First-principles data

r2SCAN+D3(BJ) gives ZrSn₂S₅Se (#156) (biaxially strained by +0.8% in the (0001) plane) a strain energy of 1.469 meV/atom and an average in-plane stress (σxx + σyy)/2 (tensile > 0) of 1.238 GPa.
r2SCAN+D3(BJ) predicts that HfSnS4 (P3m1) (+1.5% uniaxial strain along [1-100]) has a strain energy of 2.107 meV/atom and a uniaxial tensile stress (negative in compression) of 1.962 GPa.
r2SCAN+SOC gives SrCuTeF (#129) (-1.2% uniaxial strain parallel to [100]) a strain energy of 0.826 meV/atom and a uniaxial tensile stress (negative in compression) of -1.071 GPa.
r²SCAN gives KInCl₃ (#146) (ε_biax = +1% in the (0001) plane, all other strains zero) a strain energy of 0.935 meV/atom and an average in-plane stress (σxx + σyy)/2 (tensile > 0) of 0.465 GPa.
PET-OMAD-S (machine-learned potential) gives BaCa₄Cd (#123) (biaxially strained by -1.5% in the (001) plane) a strain energy of 1.403 meV/atom and an average in-plane stress (σxx + σyy)/2 (tensile > 0) of -0.394 GPa.
GGA-PBEsol predicts that Zn₄SSe₃ (#8) (biaxially strained by -1.5% in the (001) plane) has a strain energy of 3.161 meV/atom and an average in-plane stress (σxx + σyy)/2 (tensile > 0) of -1.586 GPa.
r²SCAN predicts that AgCuCdSiSe₄ (#82) (+3.6% uniaxial strain parallel to [110]) has a strain energy of 5.441 meV/atom and a uniaxial tensile stress (negative in compression) of 2.028 GPa.
PET-MAD-S 1.6 (machine-learned potential) predicts that V₂AlC MAX phase (#194) (+4.5% strain along the [1-100] axis, no transverse cell relaxation) has a strain energy of 21.62 meV/atom and a uniaxial tensile stress (negative in compression) of 12.32 GPa.